Simulation summary

Task: estimate the r²SCAN+rVV10 result for trigonal CaMg$_{2}$As$_{2}$(10-11) grown on trigonal CaCd$_{2}$As$_{2}$(10-11).
Answer: interface separation energy 1.33 J/m², smallest cross-interface atomic separation 2.63 Å and interface dipole barrier -0.526 eV

Task: estimate the r²SCAN+rVV10 result for R-3m SrZrN2(10-14) on Pm-3m BaSnO3(110).
Answer: interface separation energy 1.22 J/m², smallest cross-interface atomic separation 2.08 Å and interface dipole barrier -1.44 eV

Q: What does r²SCAN+rVV10 give for Fm-3m Xe(100) on I222 Ag2BaSnS4(001)?
A: The interface separation energy is 0.127 J/m², the smallest cross-interface atomic separation is 3.87 Å and the interface dipole barrier is -0.172 eV.

Q: What does r²SCAN+rVV10 give for Fm-3m Co2MnGe(111) on Fm-3m PtIn2(111)?
A: The interface separation energy is 2.77 J/m², the smallest cross-interface atomic separation is 2.47 Å and the contact potential difference is -0.414 eV.

Q: What does r²SCAN+rVV10 give for hexagonal LiPd(10-11) grown on cubic magnesium aluminate (111), lattice match 3 (remark: this method failed a lab check: work of separation)?
A: The interface separation energy is 3.11 J/m².

Task: estimate the r²SCAN+rVV10 result for cubic carbon(100) grown on cubic silver chloride (100).
Answer: interface separation energy 1.71 J/m² and smallest cross-interface atomic separation 1.81 Å

Task: estimate the r²SCAN+rVV10 result for orthorhombic copper monotelluride (001) grown on rhombohedral trinickel diselenide (01-12).
Answer: interface separation energy 0.240 J/m², smallest cross-interface atomic separation 3.49 Å and contact potential difference -0.234 eV

Q: What does r²SCAN+rVV10 give for orthorhombic Ca$_{3}$GeO(110) grown on hexagonal tungsten diselenide (0001)?
A: The interface separation energy is 0.555 J/m², the smallest cross-interface atomic separation is 3.07 Å and the interface dipole barrier is -1.18 eV.

Q: What does r²SCAN+rVV10 give for bcc lithium(110) grown on β-Ta$_{2}$N(11-2-1), lattice match 2?
A: The interface separation energy is 2.30 J/m², the smallest cross-interface atomic separation is 1.98 Å and the contact potential difference is -0.880 eV.

Q: What does r²SCAN+rVV10 give for cubic SiC$_{2}$N$_{4}$(100) grown on cubic barium selenide (100)?
A: The interface separation energy is 0.916 J/m², the smallest cross-interface atomic separation is 2.30 Å and the interface dipole barrier is 2.85 eV.

Q: What does r²SCAN+rVV10 give for tetragonal InGaAs$_{2}$(100) [zincblende (110)] grown on orthorhombic magnesium heptaboride (010)?
A: The interface separation energy is 2.50 J/m², the smallest cross-interface atomic separation is 2.13 Å and the interface dipole barrier is 0.687 eV.

Task: estimate the r²SCAN+rVV10 result for rhombohedral magnesium carbonate (10-14) grown on rhombohedral iron borate (10-14).
Answer: interface separation energy 1.69 J/m², smallest cross-interface atomic separation 2.05 Å and interface dipole barrier -0.495 eV

Task: estimate the r²SCAN+rVV10 result for orthorhombic antiperovskite Ba$_{3}$GeO(010) grown on c-BN(110).
Answer: interface separation energy 1.12 J/m², smallest cross-interface atomic separation 1.41 Å and interface dipole barrier -2.34 eV

Task: estimate the r²SCAN+rVV10 result for trigonal SrMg$_{2}$As$_{2}$(10-11) grown on cubic germanium(111), lattice match 3.
Answer: interface separation energy 0.904 J/m², smallest cross-interface atomic separation 2.59 Å and interface dipole barrier -1.64 eV

Task: estimate the r²SCAN+rVV10 result for I-42d CuInSe2(110) on F-43m YPtSb(110).
Answer: interface separation energy 1.18 J/m², smallest cross-interface atomic separation 2.57 Å and interface dipole barrier 0.950 eV

Q: What does r²SCAN+rVV10 give for cubic strontium titanate (100) grown on hexagonal tungsten diselenide (0001)?
A: The interface separation energy is 0.461 J/m², the smallest cross-interface atomic separation is 2.92 Å and the interface dipole barrier is 0.322 eV.

Q: What does r²SCAN+rVV10 give for CsCl-type TmTl(100) grown on cubic barium magnesium tungstate (100) (remark: this method failed a lab check: work of separation)?
A: The interface separation energy is 3.33 J/m².

Q: What does r²SCAN+rVV10 give for Fm-3m Ca(100) on Pnma Ba3GeO(010) (remark: this method failed a lab check: work of separation)?
A: The interface separation energy is 0.859 J/m².

Task: estimate the r²SCAN+rVV10 result for cubic scandium arsenide (100) grown on cubic titanium nitride (100).
Answer: interface separation energy 0.925 J/m², smallest cross-interface atomic separation 2.41 Å and contact potential difference 1.54 eV

Q: What does r²SCAN+rVV10 give for cubic TiIr$_{3}$(100) grown on tetragonal dimolybdenum boride (001)?
A: The interface separation energy is 6.72 J/m², the smallest cross-interface atomic separation is 2.59 Å and the contact potential difference is 0.189 eV.

Q: What does r²SCAN+rVV10 give for fcc gold(111) grown on hexagonal ruthenium(0001), lattice match 4?
A: The interface separation energy is 3.22 J/m², the smallest cross-interface atomic separation is 2.67 Å and the contact potential difference is 0.266 eV.

Task: estimate the r²SCAN+rVV10 result for I41/amd BaCu2O2(001) on Fd-3m Co3O4(100).
Answer: interface separation energy 2.43 J/m², smallest cross-interface atomic separation 1.73 Å and interface dipole barrier -2.29 eV

Task: estimate the r²SCAN+rVV10 result for orthorhombic RbO(001) grown on cubic hafnium oxide (110).
Answer: interface separation energy 0.231 J/m², smallest cross-interface atomic separation 3.01 Å and interface dipole barrier -0.433 eV

Task: estimate the r²SCAN+rVV10 result for tetragonal tin(100) grown on orthorhombic ruthenium diboride (001).
Answer: interface separation energy 2.87 J/m², smallest cross-interface atomic separation 2.40 Å and contact potential difference 0.443 eV

Task: estimate the r²SCAN+rVV10 result for fcc rhodium(100) grown on M'-GdTaO$_{4}$(001) (remark: this method failed a lab check: work of separation).
Answer: interface separation energy 1.61 J/m²

Q: What does r²SCAN+rVV10 give for half-Heusler YNiSb(100) grown on tetragonal lanthanum copper oxysulfide (001)?
A: The interface separation energy is 1.94 J/m², the smallest cross-interface atomic separation is 2.21 Å and the interface dipole barrier is -0.213 eV.

Q: What does r²SCAN+rVV10 give for X$_{1}$-La$_{2}$SiO$_{5}$(100) grown on orthorhombic Cd$_{2}$GeAs$_{4}$(001)?
A: The interface separation energy is 0.493 J/m², the smallest cross-interface atomic separation is 2.24 Å and the interface dipole barrier is -1.17 eV.

Task: estimate the r²SCAN+rVV10 result for titanium disilicide (010) [Cmcm] grown on orthorhombic Ag$_{3}$Sn(001).
Answer: interface separation energy 2.14 J/m², smallest cross-interface atomic separation 2.71 Å and contact potential difference -0.424 eV

Q: What does r²SCAN+rVV10 give for Pm-3m Sr3BiN(100) on Cmce Bi2TeO6(010)?
A: The interface separation energy is 1.68 J/m², the smallest cross-interface atomic separation is 2.10 Å and the interface dipole barrier is -3.13 eV.

Task: estimate the r²SCAN+rVV10 result for tetragonal silver hexafluorotantalate (001) grown on sillenite Bi$_{12}$GeO$_{20}$(100).
Answer: interface separation energy 0.686 J/m², smallest cross-interface atomic separation 2.24 Å and interface dipole barrier 0.553 eV

Task: estimate the r²SCAN+rVV10 result for fcc platinum(100) grown on trigonal Co$_{2}$AlSi$_{2}$(0001).
Answer: interface separation energy 4.71 J/m², smallest cross-interface atomic separation 2.24 Å and contact potential difference 0.692 eV

Task: estimate the r²SCAN+rVV10 result for tetragonal Pt$_{3}$Ge(211) grown on hexagonal niobium nitride (10-10).
Answer: interface separation energy 2.21 J/m², smallest cross-interface atomic separation 1.94 Å and contact potential difference -0.327 eV